Simulation summary

Within rev-vdW-DF2, CH3CCHC(CH2)O* → CH2CCHC(CH2)O* + H*, Al/Cu-terminated η2-CuAl(001), axes b < c < a is found to have a transition-state C–H bond length for the bond being broken of 1.58 Å, a ν‡ (magnitude of the imaginary frequency, fixed slab) of 1160 1/cm, a net atomic Bader charges summed over the adsorbate in the transition state of -2.15 e and a zero-point energy contribution to the forward activation barrier of -0.19 eV.
Ru(dmpd)2* → Ru(CH3C(CH)CHC(CH2)CH3)(dmpd)* + H* on Ru(10-15) at 5.9 NH per nm² precoverage (1.69 nm² cell, dmpd: 2,4-dimethylpentadienyl) was studied in rev-vdW-DF2 (remark: the layer rearranges into a higher form than its reference, and a lower one may exist; the search may have missed a lower arrangement of the layer), where its transition-state C–H bond length for the bond being broken equals 1.36 Å, its ν‡ (magnitude of the imaginary frequency, fixed slab) equals 153 1/cm, its net atomic Bader charges summed over the adsorbate in the transition state equals -0.91 e and its zero-point energy contribution to the forward activation barrier equals -0.13 eV.
the reaction cyclo[CCCH2CH2CHCHCH2CH2]* + O* → cyclo[CCCH2CH2CCHCH2CH2]* + OH* on Ir(100) was studied in rev-vdW-DF2, where its transition-state C–H bond length for the bond being broken equals 1.39 Å, its H-O separation at the saddle point for the nascent bond equals 1.13 Å, its ν‡ (magnitude of the imaginary frequency, fixed slab) equals 918 1/cm, its net atomic Bader charges summed over the adsorbate in the transition state equals -0.91 e and its zero-point energy contribution to the forward activation barrier equals -0.11 eV.
CH3CH(CH3)OH(ads) → CH3CH(CH2)OH(ads) + H(ads) on Mo(110) at a CH2CHCHCH2 precoverage of 1.8 nm⁻² (slab area 1.12 × 10⁻¹⁴ cm² per cell) was studied in rev-vdW-DF2 (remark: the layer has a lower arrangement that the search missed), where its transition-state C–H bond length for the bond being broken equals 1.48 Å, its ν‡ (magnitude of the imaginary frequency, fixed slab) equals 1081 1/cm, its net atomic Bader charges summed over the adsorbate in the transition state equals -0.42 e and its zero-point energy contribution to the forward activation barrier equals -0.16 eV.
the reaction Rh(EtCp)(cod)* → Rh(cyclo[CCH2CH2CHCHCH2CH2CH])(EtCp)* + H* on Rh(211) precovered with 11.2 H per nm² (1.78 nm² cell, cod: 1,5-cyclooctadiene) was studied in rev-vdW-DF2 (remark: the barrier may be too high, as the path starts above the reactants' lowest state), where its transition-state C–H bond length for the bond being broken equals 1.59 Å, its ν‡ (magnitude of the imaginary frequency, fixed slab) equals 719 1/cm, its net atomic Bader charges summed over the adsorbate in the transition state equals -0.02 e and its zero-point energy contribution to the forward activation barrier equals -0.17 eV.
the reaction C2H2* → CHC* + H* on Si/Ti-terminated C54-TiSi2(131) (axes a < b < c) was studied in rev-vdW-DF2, where its transition-state C–H bond length for the bond being broken equals 1.78 Å, its ν‡ (magnitude of the imaginary frequency, fixed slab) equals 880 1/cm, its net atomic Bader charges summed over the adsorbate in the transition state equals -2.16 e and its zero-point energy contribution to the forward activation barrier equals -0.22 eV.
Within rev-vdW-DF2, the reaction MoH2Cp2* → MoH2(cyclo[CCHCHCHCH])(Cp)* + H* on Si-terminated tetragonal MoSi2(112) precovered with 4.8 I per nm² (1.65 nm² cell) (remark: the surface itself rearranges; the layer rearranges into a higher form than its reference, and a lower one may exist) is found to have a transition-state C–H bond length for the bond being broken of 1.33 Å, a ν‡ (magnitude of the imaginary frequency, fixed slab) of 463 1/cm, a net atomic Bader charges summed over the adsorbate in the transition state of 0.20 e and a zero-point energy contribution to the forward activation barrier of -0.15 eV.
the dissociation of adsorbed N(CH3)2 into adsorbed CH3NCH2 and H on the N-covered, Si-terminated Mo3Si(110) surface (14.8 N nm⁻²) (slab area 1.35 × 10⁻¹⁴ cm² per cell) was studied in rev-vdW-DF2 (remark: the layer has a lower arrangement that the search missed; the surface itself rearranges; counts from the reactant's rearranged layer; may include a further rebuilding of the surface), where its transition-state C–H bond length for the bond being broken equals 2.03 Å, its ν‡ (magnitude of the imaginary frequency, fixed slab) equals 168 1/cm, its net atomic Bader charges summed over the adsorbate in the transition state equals -0.44 e and its zero-point energy contribution to the forward activation barrier equals -0.14 eV.